Calculated properties

With r2SCAN, we obtain for the 119Sn Mössbauer spectrum of triclinic Ag2PdSnF8 [#2] an isomer shift against CaSnO3 or SnO2 (Sn) of -0.17 mm/s, a quadrupole splitting (Sn) of -1.10 mm/s, a field gradient Vzz (Sn) of 13.0 ×10²¹ V/m² and a field gradient's asymmetry (Sn) of 0.38.